Calculations on 1T-VTe2 with r2SCAN yield an electronic DOS in a window of about ±0.2 eV centered on the Fermi energy of 0.734 states/eV per atom, an average electron speed at the Fermi level of 2.430 10⁵ m/s, a spin polarization near the Fermi level of 73.75 % and a highest spin magnetic moment among all atomic sites of 1.637 μ_B.